According to r2SCAN meta-GGA, hafnium impurity atoms dissolved in hexagonal MoP [P-6m2, No. 187] (rich limits set by the pure elements or spontaneous vacancies, ignoring other compounds) (remark: this method missed its lab check; this route is in doubt) has an equilibrium Ea for Mo-vacancy-assisted diffusion from the ground-state site, Mo-rich of 6.28 eV and an equilibrium activation energy Q for diffusion via Mo vacancies in the P-rich limit, measured from its lowest-energy site of 4.87 eV. According to RPBE on r2SCAN geometries, dissolved Ca in MoN [Pnma] (rich limits set by the pure elements or spontaneous vacancies, ignoring other compounds) (remark: the same calculation in r2SCAN missed its lab check; the perfect host can distort, which makes this less sure; this route is in doubt) has an equilibrium Ea for Mo-vacancy-assisted diffusion from the ground-state site, Mo-rich of 2.95 eV and an equilibrium activation energy Q for diffusion via Mo vacancies in the N-rich limit, measured from its lowest-energy site of 2.51 eV.